Calculated properties

DFT-r2SCAN predicts that LaNbO3 [P4/mbm, No. 127] has a mean atomic volume of 13.3 Å³/atom. DFT-r2SCAN predicts that Ba5CuC2O2 [C2/m, No. 12] has a mean atomic volume of 27.3 Å³/atom. DFT-r2SCAN predicts that K2NiF4-type Sr2ZrO4 has a mean atomic volume of 15.5 Å³/atom. DFT-r2SCAN predicts that AuIn2GaO5 [P-3m1, No. 164] has a mean atomic volume of 12.9 Å³/atom. DFT-r2SCAN gives Os6PtB7 [P-6m2] a mean atomic volume of 10.5 Å³/atom. DFT-r2SCAN predicts that KSbF6 [Fm-3m, No. 225] has a mean atomic volume of 23.2 Å³/atom. r2SCAN+rVV10 predicts that Co2NbTe6 [P63/mcm, No. 193] has a mean atomic volume of 27.9 Å³/atom. r2SCAN+U gives Cu2PdGeO5 [P-1, No. 2] a mean atomic volume of 10.6 Å³/atom. DFT-r2SCAN predicts that PdPt2Au [P4/nmm, No. 129] has a mean atomic volume of 15.7 Å³/atom. DFT-r2SCAN predicts that Ba2SrFeN3 [P-1, No. 2] has a mean atomic volume of 21.4 Å³/atom. r2SCAN+rVV10 predicts that TaNbGe2As6 [C2/m] has a mean atomic volume of 20.4 Å³/atom. DFT-r2SCAN gives YNbF6 [R3, No. 146] a mean atomic volume of 13.2 Å³/atom. r2SCAN+rVV10 predicts that Sc3Si4Bi3 [P-62m] has a mean atomic volume of 22.6 Å³/atom. DFT-r2SCAN gives VPt2Al3 [C2/m, No. 12] a mean atomic volume of 14.5 Å³/atom. DFT-r2SCAN predicts that SrAl2SiO3N2 [P212121, No. 19] has a mean atomic volume of 12.5 Å³/atom. DFT-r2SCAN gives CaFe2O4-type BaGd2O4 a mean atomic volume of 16.1 Å³/atom.